{"compound": "a-SiO2 (4.1 OH/nm²)", "system": "reaction [C8H17O3P]H* + Hf(NMe2)4 → [C8H17O3P]Hf(NMe2)3* + HNMe2 (Hf(NMe2)4 = tetrakis(dimethylamido)hafnium) at a full inhibitor layer of octylphosphonic acid (bound by OctPO3H2 + OH* → PC8H18O3* + H2O; 4.1 per nm²), less one molecule per cell,, at a gas pressure of 10 Pa, in a 1.45 nm² simulation cell", "method": "transition-state theory on HSE06-D3(BJ)//r2SCAN+rVV10", "remark": "not checked against measurements; one patch of a glass that a learned potential made; the reference layer relaxed to a lower form; the separated products may be too high; the slab has a lower form; with estimated vibrations", "EA (Arrhenius) for volatile product desorption at 250 °C [eV]": 0.52, "lg(k_des/s⁻¹) for gaseous product desorption, T = 250 °C": 9.4}